Simulation summary

(11-20)-oriented SrCaCu$_{2}$P$_{2}$ surface [No. 164], 8.0 Å film by r2SCAN meta-GGA -> E$_{vac}$ − E$_{CBM}$ 2.5 eV
(110)-oriented ordered Cd$_{0.5}$Zn$_{0.5}$S surface [No. 26], 6.8 Å film by r2SCAN meta-GGA -> E$_{vac}$ − E$_{CBM}$ 3.8 eV
RbLi2F3 [I4/mmm], (100) surface, 7.7 Å film by GGA-PBEsol -> E$_{vac}$ − E$_{CBM}$ 1.0 eV
(001)-oriented tetragonal sodium tetrahydroborate surface [No. 137], 11.6 Å film by r2SCAN meta-GGA -> E$_{vac}$ − E$_{CBM}$ 0.5 eV
(0001)-oriented AgSnCl$_{3}$ surface [No. 148], 12.0 Å film by AM05 -> E$_{vac}$ − E$_{CBM}$ 3.8 eV
(100)-oriented scandium tantalate surface [No. 31], 5.9 Å film by r2SCAN meta-GGA -> E$_{vac}$ − E$_{CBM}$ 2.5 eV
YAlN2 [Pna21], (010) surface, 7.0 Å film by DFT-LDA -> E$_{vac}$ − E$_{CBM}$ 2.3 eV
AgGaTe2 [R3m], (11-20) surface, 4.4 Å film by r²SCAN+SOC -> E$_{vac}$ − E$_{CBM}$ 3.7 eV